reaction Mo((CH3)3CN)2(N(CH3)2)2* → Mo((CH3)3CN)2(N(CH3)2)* + N(CH3)2* on Mo(110) precovered with 9.1 NH per nm², 1.75 nm² cell / optB88-vdW//rev-vdW-DF2 (remark: the same calculation in rev-vdW-DF2 missed its lab check on clean surfaces' barriers; it may split as it lands; the layer rearranges into a higher form than its reference, and a lower one may exist) / E_TS − E_IS, with the adsorbed reactant as initial state: 1.01 eV
As on Ga's site near the interface of Al2O3 on As-terminated In0.5Ga0.5As(001), 2.2 Å into the In0.5Ga0.5As from interface 2, the lower As-terminated (001) face of In0.5Ga0.5As against Al2O3, at a site bonded to 4 As / HSE06 (remark: one site in one model) / spin-only total magnetic moment of the supercell, charge state +1: 1 Bohr magnetons / nearest-neighbour distance of the As atom (As–As), q = +1: 2.45 Å / IAO atomic charge of As for the defect in charge state +1: 0.25 e / largest Hirshfeld-projected spin on any one atom, an As atom, charge state +1: 0.24 Bohr magnetons
gaseous CoCp(CO)(OH2) / ωB97M(2)//PBE0-D3(BJ) (remark: a ground state's spin is unsure) / broken-symmetry (BS) singlet energy referenced to the triplet: -29.1 kJ/mol
RuO2F2⁺ + O + 2e⁻ channel in electron ionization of gaseous RuO3F2 / ωB97M-V//ωB97X-D3(BJ) (remark: not checked against measurements; spin-contaminated) / thermochemical onset at 0 K: 12.58 eV
pseudomorphic Ir/Re(0001) / PBEsol (remark: the same calculation in r2SCAN+rVV10 missed its lab check on wetting) / film growth energy per atom for ML 1 with unstrained bulk metal as the reference (negative sign = wetting): -0.59 eV / ΔE_f (ML 2) per atom vs. unstrained bulk metal: 0.25 eV / ΔE_f (ML 3) per atom vs. unstrained bulk metal: -0.02 eV / Δγ = (E_ML/sub − E_sub − N E_bulk)/A: -1.45 J/m² / energy released per atom on forming the first monolayer from free gas-phase atoms (positive if exothermic): 8.97 eV / energy per atom to bury the first monolayer beneath the top substrate layer: 0.38 eV
TiHNCl* decomposition to TiHCl* + N* on the mixed N–Ti termination of TiN(100) / RPBE//rev-vdW-DF2 (remark: this method puts whole depositions too far uphill) / reaction energy with each species adsorbed separately: 2.96 eV
amorphous Si3N4 with 4.3 NH2 and 4.3 NH per 100 Å² of surface, reaction [CH2O3S]H* + RuO4 → [CH2O3S]ORuO2(OH)* at a full inhibitor layer of methanesulfonic acid (bound by MeSO3H + NH2* → CH3SO3* + NH3; 3.4 per nm²), 1.16 nm² cell, gas at 10 Pa / transition-state theory on HSE06-D3(BJ)//r²SCAN+rVV10 (remark: not checked against measurements; an unconfirmed saddle; its edge-sharing tetrahedra may be unusually reactive; one patch of a glass that a learned potential made; the slab has a lower form; with estimated vibrations) / Arrhenius activation energy E_a with the adsorbed state as initial state, T = 250 °C: 1.64 eV / log10 of the forward rate constant from the adsorbed state (s⁻¹) at 250 °C: -4.4 / log10 of the back-reaction rate constant in s⁻¹ at 250 °C: -13.1 / log10 of the reaction probability per surface collision at 250 °C: -15.1
a-InGaZnO4 cooled at a rate of 270 × 10¹² K/s, Ga atom (bonded to 4 O; 3.44 Å from the defect) at an O vacancy holding one H (charge -1; as H on metal; the missing O was bonded to 2 In and 2 Zn; nearest metals Zn at 1.9 Å, In at 2.0 Å, In at 2.5 Å, Zn at 2.8 Å and In at 3.5 Å) / LAK on r²SCAN geometries (remark: such values missed their lab check; a learned potential made the glass; metals trap two of the electrons, and in HSE06 such forms are almost never as stable as charge +1; includes a lasting rearrangement of the glass) / NQCC C_Q for Ga-71: -12.2 MHz
alpha-quartz silica, oxygen vacancy defect next to hafnium replacing silicon, charge 0, atom: Si with 3 O at 1.64 to 1.65 Å, 1.5 Å from the defect / HSE06 ΔSCF on r²SCAN geometries (remark: such values missed their lab check; the frozen core may make Si's shifts 10 to 20% too large) / ΔE_B(Si 2p) relative to the perfect crystal: -1.52 eV
monoclinic hafnium oxide (space group P21/c), hydrogen interstitial next to carbon replacing oxygen, on the O site with 3 Hf neighbours at a mean 2.08 Å, net spin 0 μB at charge +3 and 1 μB at charge +2, in a metastable form at charge +3 / HISS (remark: it has rearranged away from the named sites; one charge is never the lowest (negative U); the carrier changes its orbital on the way; one vibration describes it poorly; from an extrapolated curve; such barriers missed their lab check, and real ones can be far lower) / classical electron capture barrier at charge +3 from the configuration coordinate diagram: 0.08 eV / Marcus barrier height for electron trapping at the defect with charge +3: 0.01 eV
vapor-phase elimination of atomic H from MoH(CO)3 to give Mo(CO)3 / B2GP-PLYP-D3(BJ)//ωB97X-D3(BJ) (remark: not checked against measurements) / bond dissociation energy at 0 K: 1.51 eV
gas-phase dissociative electron attachment e⁻ + SnH3(SiMe3) → SnH2(SiMe3)⁻ + H / B2GP-PLYP-D3(BJ)//ωB97X-D3(BJ) (remark: not checked against measurements) / thermochemical onset at 0 K: 1.21 eV
alpha-Al2O3 (space group R-3c), Mn on Al's site, charge -1, 5 unpaired electrons, no free-carrier scattering, 1e20 defects/cm³ / PBEsol (partly with r²SCAN force constants) + T-matrix and Boltzmann transport (remark: the same calculation in r2SCAN missed its lab check on dopants that give free carriers; the defect's scattering is probably a little low; leaves out scattering by the defect's spin or reorientation) / mode-averaged phonon-defect scattering rate at 2 THz with only the interatomic force constants (IFCs) perturbed: 0.22 ns⁻¹ / mode-averaged phonon-defect scattering rate at 3 THz with only the interatomic force constants (IFCs) perturbed: 1.2 ns⁻¹ / mode-averaged phonon-defect scattering rate at 4 THz with only the interatomic force constants (IFCs) perturbed: 4.4 ns⁻¹ / mode-averaged phonon-defect scattering rate at 6 THz with only the interatomic force constants (IFCs) perturbed: 61 ns⁻¹ / mode-averaged phonon-defect scattering rate at 8 THz with only the interatomic force constants (IFCs) perturbed: 89 ns⁻¹ / mode-averaged phonon-defect scattering rate at 12 THz with only the interatomic force constants (IFCs) perturbed: 110 ns⁻¹
the aqueous cleavage of the Si-N bond of Si(OSiH3)2(NH2)-NHSiH3 (a cluster model of silicon oxynitride) by water (helped by H3PO4), 3 further explicit waters, etchant at 1 mol/L, associative path / r²SCAN-D4/SMD//B3LYP-D4 (remark: this method missed its lab check; the change with temperature is unreliable; probably overstates the barrier, as another protonated group would leave first; ωB97M-V's Si-N barriers are far below those from measured etch rates) / log10(k_Eyring/s⁻¹) per bond at 80 °C with 1 mol/L etchant: 7.5 / log10(k_Eyring/s⁻¹) per bond at 160 °C with 1 mol/L etchant: 7.6
gas-phase reaction MoOF4 + Si(NH2)4 → MoO(NH2)F3 + SiF(NH2)3, second reactant: a molecular model of an amino group; surface modeled: silicon nitride / transition-state theory with Eckart tunneling on ωB97M-V//ωB97X-D3(BJ) (remark: not checked against measurements; overstated, as the saddle lies below the reactants) / log10 of the per-collision reaction probability at 100 °C in the high-pressure limit: -4.2 / log10 of the per-collision reaction probability at 200 °C in the high-pressure limit: -4.4 / log10 of the per-collision reaction probability at 300 °C in the high-pressure limit: -4.6 / log10 of the per-collision reaction probability at 400 °C in the high-pressure limit: -4.7
bare Ru(0001), C atom (in C6H18HfN3; bonded to 3 H and N; C-N 1.44 Å) of the adsorbed product of the step Hf(NMe2)4 → Hf(NMe2)3* + NMe2*, coverage 0.99 per nm² / r²SCAN ΔSCF on r²SCAN+rVV10 geometries (remark: its lab check passed, but had no case like this; the product may have lower forms; the hole is probably overscreened in this small cell; a charge-transfer final state, so the main line may lie higher) / binding energy E_b of the carbon 1s level with respect to the Fermi energy after calibration to one experimental line: 285.73 eV